Computed values

crystal; space group; theory; result
Cu3LiS2; Ibam; r2SCAN shifted to the HSE06 gap; "refractive index at 589 nm (along a) 2.55; refractive index at 589 nm (along b) 2.58; refractive index at 589 nm (along c) 2.78"
YAgRbF5; C2/c; r2SCAN shifted to the HSE06 gap; "refractive index at 589 nm (at 15° from c) 1.47; refractive index at 589 nm (at 27° from a) 1.49; refractive index at 589 nm (along b) 1.49"
OsCs5O6; C2/m; r2SCAN shifted to the HSE06 gap; "refractive index at 589 nm (nearly perpendicular to the ac plane) 2.00; refractive index at 589 nm (at 10° from a) 2.16; refractive index at 589 nm (nearly perpendicular to the ab plane) 2.27"
C11H9FN2O2; P-1; r2SCAN+rVV10 shifted to the HSE06 gap; "refractive index at 589 nm (at 38° from a) 1.68; refractive index at 589 nm (nearly perpendicular to the ab plane) 1.72; refractive index at 589 nm (at 31° from b) 2.01"
CsAgLaBr5; C2/c; r2SCAN+rVV10 shifted to the HSE06 gap; "refractive index at 589 nm (at 35° from c) 1.83; refractive index at 589 nm (at 53° from a) 1.86; refractive index at 589 nm (along b) 1.87"
C12H12Cu2O4S4; P21/c; r2SCAN+rVV10 shifted to the HSE06 gap; "refractive index at 589 nm (at 14° from c) 1.82; refractive index at 589 nm (at 36° from a) 1.96; refractive index at 589 nm (along b) 1.97"
C12H8F2N2O2; P-1; r2SCAN+rVV10 shifted to the HSE06 gap; "refractive index at 589 nm (at 41° from a) 1.49; refractive index at 589 nm (at 36° from b) 2.02; refractive index at 589 nm (at 44° from c) 2.19"
UMgBa3S6; R-3c; r2SCAN+rVV10 shifted to the HSE06 gap; "refractive index at 589 nm (across c) 2.28; refractive index at 589 nm (along c) 2.39"
KIBr4; I4/mcm; r2SCAN+rVV10 shifted to the HSE06 gap; "refractive index at 589 nm (across c) 2.49; refractive index at 589 nm (along c) 3.18"
MgCu2K2Cl6; C2/m; r2SCAN+rVV10 shifted to the HSE06 gap; "refractive index at 589 nm (at 9° from c) 1.74; refractive index at 589 nm (along b) 1.76; refractive index at 589 nm (nearly perpendicular to the bc plane) 1.78"
EuNO5H2; P21; r2SCAN+rVV10 shifted to the HSE06 gap; "refractive index at 589 nm (nearly perpendicular to the bc plane) 1.72; refractive index at 589 nm (along b) 1.82; refractive index at 589 nm (at 5° from c) 1.84"
CaMn3Br8; R-3m; r2SCAN+U+rVV10 shifted to the HSE06 gap; "refractive index at 589 nm (across c) 1.96; refractive index at 589 nm (along c) 1.92"
Cs2UAs2O9; Pmmn; r2SCAN shifted to the HSE06 gap; "refractive index at 589 nm (along a) 1.68; refractive index at 589 nm (along b) 1.66; refractive index at 589 nm (along c) 1.73"
IrCoLaO6; P312; r2SCAN+U shifted to the HSE06 gap; "refractive index at 589 nm (across c) 3.39; refractive index at 589 nm (along c) 3.49"
Bi2Ca2KCs; P4mm; r2SCAN shifted to the HSE06 gap with spin–orbit coupling; "refractive index at 589 nm (across c) 3.40; refractive index at 589 nm (along c) 3.37"
MgCaK2Sb2; P-4m2; r2SCAN+rVV10 shifted to the HSE06 gap; "refractive index at 589 nm (across c) 3.16; refractive index at 589 nm (along c) 3.05"
C16H17BrN2O4; P-1; r2SCAN+rVV10 shifted to the HSE06 gap; "refractive index at 589 nm (at 29° from b) 1.64; refractive index at 589 nm (at 3° from a) 1.84; refractive index at 589 nm (at 25° from c) 2.06"
SrMnO4B; Pnma; r2SCAN+U shifted to the HSE06 gap; "refractive index at 589 nm (along a) 1.81; refractive index at 589 nm (along b) 1.97; refractive index at 589 nm (along c) 1.93"
RhPdGeO6; P42nm; r2SCAN shifted to the HSE06 gap; "refractive index at 589 nm (across c) 2.48; refractive index at 589 nm (along c) 1.75"
TlFeC2O6; R-3; r2SCAN+U shifted to the HSE06 gap; "refractive index at 589 nm (across c) 2.05; refractive index at 589 nm (along c) 1.83"
RbIrPoO6; P312; r2SCAN shifted to the HSE06 gap; "refractive index at 589 nm (across c) 1.99; refractive index at 589 nm (along c) 2.71"
CuLi2KI4; I-42m; r2SCAN+rVV10 shifted to the HSE06 gap; "refractive index at 589 nm (across c) 1.99; refractive index at 589 nm (along c) 1.94"
NbCs2O4H; Cmc21; r2SCAN shifted to the HSE06 gap; "refractive index at 589 nm (along a) 1.67; refractive index at 589 nm (along b) 1.67; refractive index at 589 nm (along c) 1.65"
C8H7BrO4; P21/c; r2SCAN+rVV10 shifted to the HSE06 gap; "refractive index at 589 nm (at 35° from c) 1.59; refractive index at 589 nm (at 45° from a) 2.00; refractive index at 589 nm (along b) 2.28"